GaN(0001), with three Cl for every four top Ga atoms, etch step *GaCl + *N + HF(g) + H2O(g) → *GaCl-F + *N-H + H2O(g) (HF splitting its H-F bond over GaCl and N, with H2O as the proton's relay), four-coordinate nitrogen site, initial bond distances to gallium 1.93, 1.94, 1.95 and 1.98 Å, 1.05 nm² cell
functional: HSE06-D3(BJ)//r²SCAN+rVV10
remark: not checked against measurements; other bonds change too; the polar slab has an unscreened field
ΔEco-ads of the two molecules prior to reaction (negative means binding): -1.24 eV

a-SiO2 with 4.1 OH/nm², etch step (*O)3Si(OH) + HF(g) + H2O(g) → (*O)3SiF + H2O(g) + H2O(g) (HF replacing OH, with H2O as the proton's relay), four-coordinate silicon site, initial bond distances to oxygen 1.60, 1.63, 1.64 and 1.64 Å, 1.45 nm² cell
functional: HSE06-D3(BJ)//r²SCAN+rVV10
remark: not checked against measurements; one patch of a glass that a learned potential made; one site of one small amorphous model; the surface is metastable, as it has a lower form
ΔEco-ads of the two molecules prior to reaction (negative means binding): -1.33 eV
reaction energy at infinite separation of both reactants and products: -0.29 eV
energy of reaction from the isolated reactants to the adsorbed products, without desorption: -1.22 eV
total desorption energy of both gaseous products: 0.93 eV

4H-SiC(0001), with one OH on each top Si atom, etch step (*C)3Si(OH) + HF(g) + HF(g) → (*C)3SiF + HF(g) + H2O(g) (HF replacing OH, with a second HF as the proton's relay), surface area of 0.98 nm² per cell
functional: rev-vdW-DF2//r²SCAN+rVV10
remark: not checked against measurements; on the hexagonally stacked one of this polytype's two terraces
ΔEco-ads of the two molecules prior to reaction (negative means binding): -0.95 eV
reaction energy at infinite separation of both reactants and products: -0.14 eV
energy of reaction from the isolated reactants to the adsorbed products, without desorption: -1.15 eV
total desorption energy of both gaseous products: 1.01 eV

(2×1) Si(100) with H on every dimer atom, one each, etch step (*Si)SiF3 + HF(g) + NH3(g) → *SiH + NH3(g) + SiF4(g) (HF breaking the last Si-Si back bond, with NH3 as the proton's relay; once the site has reacted with 2 HF), surface area of 1.18 nm² per cell
functional: HSE06-D3(BJ)//r²SCAN+rVV10
remark: not checked against measurements
ΔEco-ads of the two molecules prior to reaction (negative means binding): -0.90 eV
reaction energy at infinite separation of both reactants and products: -1.29 eV
energy of reaction from the isolated reactants to the adsorbed products, without desorption: -1.78 eV
total desorption energy of both gaseous products: 0.49 eV

a-Si3N4 slab carrying 4.3 F and 4.3 NH per nm² of surface, etch step (*N)3SiF + HF(g) + H2O(g) → (*N)2SiF2 + *NH + H2O(g) (HF breaking the Si-N back bond, with H2O as the proton's relay), attack on the 1.77 Å bond of the Si with pre-reaction bonds to F (1.58 Å) and N (1.73, 1.77, 1.80 Å), in a cell of 1.16 nm²
functional: rev-vdW-DF2//r²SCAN+rVV10
remark: not checked against measurements; one patch of a glass that a learned potential made; one site of one small amorphous model; the surface is metastable, as it has a lower form
pre-reaction coadsorption energy of the two molecules (negative values indicate binding): -1.16 eV
energy of reaction for the most favourable site examined, with reactants and products at infinite separation: -1.81 eV

Si0.5Ge0.5(100)-(2×1), with one H on each dimer atom, etch step (*Ge)2(*SiH)GeH + H2O(g) + H2O(g) → (*Ge)2(*SiH)Ge(OH) + H2(g) + H2O(g) (H2O replacing H, with a second H2O as the proton's relay), 1.22 nm² cell
functional: RPBE//r²SCAN+rVV10
remark: not checked against measurements; one random arrangement of the alloy
ΔEco-ads of the two molecules prior to reaction (negative means binding): 0.13 eV
reaction energy at infinite separation of both reactants and products: 0.11 eV
energy of reaction from the isolated reactants to the adsorbed products, without desorption: 0.08 eV
total desorption energy of both gaseous products: 0.02 eV

chlorinated α-Al2O3(0001), with 5.1 terminal Cl and 5.1 bridging OH per nm², etch step *AlCl + *O + HF(g) + HF(g) → *AlCl-F + *O-H + HF(g) (HF splitting its H-F bond over AlCl and O, with a second HF as the proton's relay), 1.37 nm² cell
functional: HSE06-D3(BJ)//r²SCAN+rVV10
remark: not checked against measurements
pre-reaction coadsorption energy of the two molecules (negative values indicate binding): -0.77 eV
energy of reaction for infinitely separated reactants and products: -0.44 eV
energy of reaction for the most favourable site examined, with reactants and products at infinite separation: -0.57 eV
ΔE_rxn from isolated reactants to adsorbed products (before desorption): -0.90 eV
energy required to desorb the volatile reaction product: 0.45 eV

hydroxylated (-111) surface of monoclinic HfO2, with 2.3 terminal OH, 2.3 bridging OH and 2.3 H2O per nm², etch step *Hf + *OH + HCl(g) + H2O(g) → *Hf-Cl + H2O(g) + H2O(g) (HCl turning OH into H2O, with H2O as the proton's relay), surface area of 1.31 nm² per cell
functional: r²SCAN+rVV10
remark: not checked against measurements
ΔEco-ads of the two molecules prior to reaction (negative means binding): -1.42 eV
reaction energy at infinite separation of both reactants and products: -0.42 eV
energy of reaction from the isolated reactants to the adsorbed products, without desorption: -2.05 eV
total desorption energy of both gaseous products: 1.63 eV

Ge(110):H (1 H per top Ge), etch step (*Ge)(*GeH)2GeH + HF(g) + HF(g) → (*Ge)(*GeH)2GeF + HF(g) + H2(g) (HF replacing H, with a second HF as the proton's relay), simulation cell of 1.36 nm²
functional: HSE06-D3(BJ)//r²SCAN+rVV10
remark: not checked against measurements
pre-reaction coadsorption energy of the two molecules (negative values indicate binding): -0.47 eV
energy of reaction for infinitely separated reactants and products: -0.23 eV
ΔE_rxn from isolated reactants to adsorbed products (before desorption): -0.70 eV
total desorption energy of the two gaseous products: 0.46 eV